Calculated properties

[PBEsol] ordered In0.5Ga0.25Al0.25P in #82: V/N = 22.6 Å³ per atom